Calculated properties

| Crystal | Symmetry | Method | Remark | Result |
|---|---|---|---|---|
| Ag1 La1 Pt4 | F$\bar{4}$3m, No. 216 | PET-MAD-S 1.6 (machine-learned potential) | - | VRH shear modulus G 53.99 GPa; Young's modulus (Voigt–Reuss–Hill average) 144.2 GPa; single-crystal elastic constant C11 200.6 GPa; single-crystal elastic constant C12 119.4 GPa; single-crystal elastic constant C44 65.32 GPa; ν$_{VRH}$ 0.336 |
| Cl4 Ga1 I1 Na4 | C2/m, No. 12 | PET-MAD-S 1.6 (machine-learned potential) | - | VRH shear modulus G 12.36 GPa; Young's modulus (Voigt–Reuss–Hill average) 31.23 GPa; highest Gamma-point phonon wavenumber of the calculated cell 192.8 cm-1; energy relative to the composition-weighted average of Na$_4$GaI$_5$ and Na$_4$GaCl$_5$ in their C2/m forms 24.83 meV per atom; ν$_{VRH}$ 0.264; longitudinal wave velocity of the polycrystalline aggregate 3.704 km s⁻¹ |
| Ni2AuIn | P4/mmm | HSE06 | - | VRH shear modulus G 66.56 GPa; Young's modulus (Voigt–Reuss–Hill average) 174.9 GPa; ν$_{VRH}$ 0.314; longitudinal wave velocity of the polycrystalline aggregate 4.452 km s⁻¹; polycrystalline shear wave velocity 2.318 km s⁻¹; Debye temperature from elastic constants 317.5 K |
| TaH | Cccm | PET-OMAD-S (machine-learned potential) | - | VRH shear modulus G 40.20 GPa; Young's modulus (Voigt–Reuss–Hill average) 113.6 GPa; ν$_{VRH}$ 0.413; longitudinal wave velocity of the polycrystalline aggregate 4.246 km s⁻¹; polycrystalline shear wave velocity 1.632 km s⁻¹; Debye temperature from elastic constants 255.7 K |
| TiNb2CN2 | I4/mmm | PET-MAD-S 1.6 (machine-learned potential) | - | VRH shear modulus G 126.7 GPa; Young's modulus (Voigt–Reuss–Hill average) 324.1 GPa; single-crystal elastic constant C11 410.1 GPa; single-crystal elastic constant C12 263.2 GPa; single-crystal elastic constant C13 98.08 GPa; single-crystal elastic constant C33 467.9 GPa |
| Ca2La4CoNi3 | Cm | MACE-MPA-0 (machine-learned potential) | - | VRH shear modulus G 13.79 GPa; Young's modulus (Voigt–Reuss–Hill average) 36.76 GPa; highest Gamma-point phonon wavenumber of the calculated cell 152.0 cm-1; energy relative to the composition-weighted average of CaLa$_2$Ni$_2$ and CaLa$_2$Co$_2$ in their Cmmm forms 0.854 meV per atom; ν$_{VRH}$ 0.333; longitudinal wave velocity of the polycrystalline aggregate 3.173 km s⁻¹ |
| Ag1 Al1 Ba1 | P4/nmm, No. 129 | PET-OMat-S (machine-learned potential) | - | VRH shear modulus G 9.63 GPa; Young's modulus (Voigt–Reuss–Hill average) 25.87 GPa; single-crystal elastic constant C11 57.69 GPa; single-crystal elastic constant C12 6.51 GPa; single-crystal elastic constant C13 21.32 GPa; single-crystal elastic constant C33 35.39 GPa |
| SnMoO4 | I41md | MACE-MPA-0 (machine-learned potential) | not the ground state | VRH shear modulus G 75.29 GPa; Young's modulus (Voigt–Reuss–Hill average) 201.2 GPa; single-crystal elastic constant C11 355.1 GPa; single-crystal elastic constant C12 52.63 GPa; single-crystal elastic constant C13 170.5 GPa; single-crystal elastic constant C33 386.1 GPa |
| In2GaPSb2 | I-4m2 | PET-OMAD-S (machine-learned potential) | - | VRH shear modulus G 24.64 GPa; Young's modulus (Voigt–Reuss–Hill average) 63.50 GPa; single-crystal elastic constant C11 89.42 GPa; single-crystal elastic constant C12 21.64 GPa; single-crystal elastic constant C13 39.17 GPa; single-crystal elastic constant C33 72.04 GPa |
| Cs1 Li1 S1 | P4/nmm, No. 129 | PBEsol | - | VRH shear modulus G 15.20 GPa; Young's modulus (Voigt–Reuss–Hill average) 37.18 GPa; single-crystal elastic constant C11 47.42 GPa; single-crystal elastic constant C12 11.77 GPa; single-crystal elastic constant C13 15.82 GPa |
| Cs2 I2 K2 O1 | I4/mmm, No. 139 | PBEsol | - | VRH shear modulus G 5.03 GPa; Young's modulus (Voigt–Reuss–Hill average) 13.26 GPa; single-crystal elastic constant C11 26.67 GPa; single-crystal elastic constant C12 11.30 GPa; single-crystal elastic constant C13 4.16 GPa; single-crystal elastic constant C33 20.05 GPa |
| Ge3 Sn1 | R3m, No. 160 | PET-OMAD-S (machine-learned potential) | - | VRH shear modulus G 28.29 GPa; Young's modulus (Voigt–Reuss–Hill average) 72.34 GPa; single-crystal elastic constant C11 95.17 GPa; single-crystal elastic constant C12 34.54 GPa; single-crystal elastic constant C13 31.56 GPa; single-crystal elastic constant C33 104.2 GPa |
| As1 Cu2 Li1 S4 | I$\bar{4}$2m, No. 121 | SevenNet-0 (machine-learned potential) | - | VRH shear modulus G 13.47 GPa; Young's modulus (Voigt–Reuss–Hill average) 36.95 GPa; single-crystal elastic constant C11 59.19 GPa; single-crystal elastic constant C12 41.05 GPa; single-crystal elastic constant C13 43.09 GPa; single-crystal elastic constant C33 57.86 GPa |
| Ag2 S1 Se1 Sn1 Te1 | Cc, No. 9 | PET-OMat-S (machine-learned potential) | - | VRH shear modulus G 11.90 GPa; Young's modulus (Voigt–Reuss–Hill average) 32.49 GPa; highest Gamma-point phonon wavenumber of the calculated cell 268.4 cm-1; energy relative to the composition-weighted average of Ag$_2$SnSSe$_2$ and Ag$_2$SnSTe$_2$ in their Cmc21 forms 2.102 meV per atom; ν$_{VRH}$ 0.365; longitudinal wave velocity of the polycrystalline aggregate 3.208 km s⁻¹ |
| K2ZrWO6 | Fm-3m | PBEsol | - | VRH shear modulus G 108.6 GPa; Young's modulus (Voigt–Reuss–Hill average) 271.0 GPa; single-crystal elastic constant C11 392.0 GPa; single-crystal elastic constant C12 73.17 GPa; single-crystal elastic constant C44 83.57 GPa |
| Ag3 Bi6 Ni1 Pt2 | R$\bar{3}$, No. 148 | PET-OMat-S (machine-learned potential) | - | VRH shear modulus G 19.98 GPa; Young's modulus (Voigt–Reuss–Hill average) 54.63 GPa; highest Gamma-point phonon wavenumber of the calculated cell 157.7 cm-1; energy relative to the composition-weighted average of PtAgBi$_2$ and NiAgBi$_2$ in their P$\bar{3}$m1 forms 0.114 meV per atom; ν$_{VRH}$ 0.367; longitudinal wave velocity of the polycrystalline aggregate 2.891 km s⁻¹ |
| Cd1 Pb5 Se6 | C2/m, No. 12 | PBEsol | - | VRH shear modulus G 25.68 GPa; Young's modulus (Voigt–Reuss–Hill average) 66.63 GPa; ν$_{VRH}$ 0.297; longitudinal wave velocity of the polycrystalline aggregate 3.296 km s⁻¹; polycrystalline shear wave velocity 1.770 km s⁻¹ |
| Os1 V4 W1 | Cmmm, No. 65 | PET-OMat-S (machine-learned potential) | - | VRH shear modulus G 96.41 GPa; Young's modulus (Voigt–Reuss–Hill average) 254.2 GPa; ν$_{VRH}$ 0.318; longitudinal wave velocity of the polycrystalline aggregate 5.606 km s⁻¹; polycrystalline shear wave velocity 2.893 km s⁻¹; Debye temperature from elastic constants 401.3 K |
| Al1 Co1 Si1 | P2$_1$/m, No. 11 | SevenNet-0 (machine-learned potential) | - | VRH shear modulus G 35.62 GPa; Young's modulus (Voigt–Reuss–Hill average) 96.74 GPa; ν$_{VRH}$ 0.358; longitudinal wave velocity of the polycrystalline aggregate 5.896 km s⁻¹; polycrystalline shear wave velocity 2.773 km s⁻¹; Debye temperature from elastic constants 389.1 K |
| Be2 Bi1 Pb2 Sb3 | C2, No. 5 | MACE-MPA-0 (machine-learned potential) | - | VRH shear modulus G 15.60 GPa; Young's modulus (Voigt–Reuss–Hill average) 42.29 GPa; ν$_{VRH}$ 0.356; longitudinal wave velocity of the polycrystalline aggregate 3.168 km s⁻¹; polycrystalline shear wave velocity 1.499 km s⁻¹; Debye temperature from elastic constants 161.4 K |
| Ge1 Zn3 Zr2 | Pmm2, No. 25 | SevenNet-0 (machine-learned potential) | - | VRH shear modulus G 26.32 GPa; Young's modulus (Voigt–Reuss–Hill average) 73.02 GPa; ν$_{VRH}$ 0.387; longitudinal wave velocity of the polycrystalline aggregate 4.481 km s⁻¹; polycrystalline shear wave velocity 1.922 km s⁻¹; Debye temperature from elastic constants 248.9 K |
| CaPbO2S | P4mm | MACE-MPA-0 (machine-learned potential) | - | VRH shear modulus G 26.55 GPa; Young's modulus (Voigt–Reuss–Hill average) 68.46 GPa; single-crystal elastic constant C11 94.64 GPa; single-crystal elastic constant C12 33.81 GPa; single-crystal elastic constant C13 32.61 GPa; single-crystal elastic constant C33 100.2 GPa |
| CaMg3Zn | I4mm | SevenNet-0 (machine-learned potential) | doubtful: the cell is unstable against strain in DFT | VRH shear modulus G 7.69 GPa; Young's modulus (Voigt–Reuss–Hill average) 21.47 GPa; single-crystal elastic constant C11 35.60 GPa; single-crystal elastic constant C12 34.45 GPa; single-crystal elastic constant C13 28.86 GPa; single-crystal elastic constant C33 60.17 GPa |
| CoCu5Al6 | C2/m | MACE-MPA-0 (machine-learned potential) | doubtful: it relaxed to a cell whose proportions differ from the given one's by over 8% | VRH shear modulus G 36.41 GPa; Young's modulus (Voigt–Reuss–Hill average) 99.89 GPa; highest Gamma-point phonon wavenumber of the calculated cell 332.2 cm-1; ν$_{VRH}$ 0.372; longitudinal wave velocity of the polycrystalline aggregate 5.568 km s⁻¹; polycrystalline shear wave velocity 2.516 km s⁻¹ |
| C6 Mg1 N6 O6 Sr2 | R$\bar{3}$, No. 148 | MACE-MPA-0 (machine-learned potential) | - | VRH shear modulus G 33.53 GPa; Young's modulus (Voigt–Reuss–Hill average) 87.05 GPa; single-crystal elastic constant C11 191.0 GPa; single-crystal elastic constant C12 47.51 GPa; single-crystal elastic constant C13 32.73 GPa; single-crystal elastic constant C33 87.72 GPa |
| Cu6SnWSe7S | R3m | PBEsol | - | VRH shear modulus G 22.09 GPa; Young's modulus (Voigt–Reuss–Hill average) 58.68 GPa; highest Gamma-point phonon wavenumber of the calculated cell 297.8 cm-1; energy relative to the composition-weighted average of Cu$_6$SnWSe$_8$ and Cu$_6$SnWS$_8$ in their F$\bar{4}$3m forms 5.287 meV per atom; ν$_{VRH}$ 0.328; longitudinal wave velocity of the polycrystalline aggregate 3.748 km s⁻¹ |
| half-Heusler HfIrBi | F$\bar{4}$3m, No. 216 | PET-OMat-S (machine-learned potential) | - | VRH shear modulus G 54.28 GPa; Young's modulus (Voigt–Reuss–Hill average) 142.7 GPa; single-crystal elastic constant C11 202.1 GPa; single-crystal elastic constant C12 90.79 GPa; single-crystal elastic constant C44 53.38 GPa; ν$_{VRH}$ 0.314 |
| Hg2 S5 Zn3 | R3m, No. 160 | PET-MAD-S 1.6 (machine-learned potential) | - | VRH shear modulus G 22.54 GPa; Young's modulus (Voigt–Reuss–Hill average) 60.67 GPa; single-crystal elastic constant C11 92.77 GPa; single-crystal elastic constant C12 49.73 GPa; single-crystal elastic constant C13 45.30 GPa; single-crystal elastic constant C33 128.3 GPa |
| Zn2Ga3InO8 | R-3m | PBEsol | - | VRH shear modulus G 75.14 GPa; Young's modulus (Voigt–Reuss–Hill average) 196.9 GPa; single-crystal elastic constant C11 281.7 GPa; single-crystal elastic constant C12 120.2 GPa; single-crystal elastic constant C13 108.7 GPa |
| Ge4 Hf3 Zr1 | Cm, No. 8 | PET-OMAD-S (machine-learned potential) | - | VRH shear modulus G 62.03 GPa; Young's modulus (Voigt–Reuss–Hill average) 159.7 GPa; highest Gamma-point phonon wavenumber of the calculated cell 254.0 cm-1; energy relative to the composition-weighted average of ZrGe and HfGe in their Cmcm forms -0.456 meV per atom; ν$_{VRH}$ 0.287; longitudinal wave velocity of the polycrystalline aggregate 4.432 km s⁻¹ |
| La2 O6 Sr1 Ti1 | R$\bar{3}$, No. 148 | SevenNet-l3i5 (machine-learned potential) | - | VRH shear modulus G 44.95 GPa; Young's modulus (Voigt–Reuss–Hill average) 114.9 GPa; single-crystal elastic constant C11 186.6 GPa; single-crystal elastic constant C12 72.52 GPa; single-crystal elastic constant C13 31.23 GPa; single-crystal elastic constant C33 148.0 GPa |
| K1 Rb1 Se1 | P4$_2$/mmc, No. 131 | PET-OMAD-S+D3(BJ) (machine-learned potential) | - | VRH shear modulus G 6.32 GPa; Young's modulus (Voigt–Reuss–Hill average) 17.18 GPa; single-crystal elastic constant C11 28.44 GPa; single-crystal elastic constant C12 16.70 GPa; single-crystal elastic constant C13 15.52 GPa; single-crystal elastic constant C33 30.03 GPa |